Formula & Space group & System & Method & Remark & Mean electron mass [electron masses] & measured \\
\hline
HfO$_{6}$Pb$_{2}$Sn & P4mm, #99 & - & DFT-r2SCAN & - & 0.34 & - \\
AlB3P4 & P-43m & +4.5% uniaxial strain along [111] & DFT (LDA) & - & 0.39 & - \\
Ge2SSe & P21/m & +1.5% uniaxial strain along [010], other dimensions held & rev-vdW-DF2 & doubtful & 0.26 & - \\
BiSb$_{2}$ScTe$_{6}$ & - & ultrathin sheet & DFT-r2SCAN & - & 0.26 & - \\
GeHfO$_{4}$ & I4$_{1}$md, #109 & - & DFT-PBE & - & 0.33 & - \\
GaSe & - & ultrathin sheet & DFT (LDA) & - & 0.14 & - \\
β-N$_{4}$Sn$_{3}$ & - & - & DFT-r2SCAN & - & 0.11 & - \\
CrRb$_{4}$S$_{4}$ & P$\bar{4}$3m, #215 & - & DFT-PBEsol & doubtful & 1.55 & - \\
AlGa$_{5}$N$_{6}$ & P3m1, #156 & - & r2SCAN+rVV10 & - & 0.21 & - \\
AlGaPSb & I2$_{1}$2$_{1}$2$_{1}$, #24 & +5.4% shear strain between [100] and [001] & DFT-PBEsol & doubtful: the gap is so narrow that the bands may be inverted & 0.08 & - \\
α-quartz O$_{2}$Si & - & +1.5% biaxial strain in the (0001) plane & DFT-r2SCAN & - & 0.50 & O2Si (amorphous): electron mass 0.5 m_e (film, tunnelling effective mass, thermally grown thin oxide, Fowler-Nordheim tunnelling) \\
GeSi3O8 & P3 & -1.5% biaxial strain in the (0001) plane, other dimensions held & DFT-PBE & - & 0.62 & - \\
vacancy-ordered double perovskite Cs2SnCl6 & Fm-3m & - & DFT-r2SCAN & - & 0.61 & - \\
MgS & P6$_{3}$mc, #186 & - & DFT-r2SCAN & - & 0.28 & - \\
I$_{2}$Mn & C2/m, #12 & - & DFT (LDA) & doubtful & 1.11 & - \\
KMgN$_{2}$Sc & P$\bar{4}$m2, #115 & - & DFT-r2SCAN & - & 0.42 & - \\
AlLaO$_{6}$Sc$_{2}$ & R3, #146 & - & DFT-PBE & - & 1.28 & - \\
Mo$_{3}$S$_{5}$Te & - & ultrathin sheet, +2% biaxial strain in its plane & GFN1-xTB (tight binding) & - & 0.57 & - \\
Nd$_{4}$O$_{8}$PbSr & Amm2, #38 & - & DFT-r2SCAN & doubtful & 2.36 & - \\
PbS$_{5}$Zn$_{4}$ & I$\bar{4}$m2, #119 & - & DFT (LDA) & doubtful & 0.93 & - \\
Sb$_{2}$Se$_{3}$ & Pnma, #62 & - & DFT (LDA) & doubtful: the k-points may have missed a band edge, or a crossing of bands & 0.49 & electron mass 2.2 m_e \\
O$_{9}$SnSr$_{3}$Zr$_{2}$ & Cmmm, #65 & at 12 GPa & optB88-vdW & - & 0.84 & - \\
Na2La2Si3O10 & I4/mmm & -2.4% biaxial strain in the (001) plane, other dimensions held & DFT-PBEsol & - & 1.21 & - \\
BiLiO$_{2}$ & P4mm, #99 & - & r2SCAN+D4 & - & 0.92 & - \\
Ta3NbO10 & Pmm2 & +1.5% biaxial strain in the (001) plane, other dimensions held & DFT-PBEsol & - & 0.57 & - \\
BN & Fmm2 & - & GFN1-xTB (tight binding) & - & 0.95 & - \\
AsBiRb$_{6}$ & P4/mmm, #123 & at 4.5 GPa & PBE+D3(BJ) & - & 0.15 & - \\
O$_{6}$Pb$_{2}$SnZr & Pmm2, #25 & -1.5% uniaxial strain along [100] & mBJ & - & 0.40 & - \\
In3GaO6 & R32 & - & DFT-PBEsol & - & 0.16 & - \\
AgCl$_{2}$Cu & P$\bar{4}$m2, #115 & - & DFT-PBEsol & doubtful: the gap is so narrow that the bands may be inverted & 0.16 & - \\
K$_{2}$LiS$_{4}$V & Fddd, #70 & +2% biaxial strain in the (001) plane, other dimensions held & r2SCAN+rVV10 & - & 1.72 & - \\
As$_{4}$Cl$_{3}$P$_{3}$ & Pc, #7 & +2.25% biaxial strain in the (001) plane & PBEsol+D3 & - & 0.53 & - \\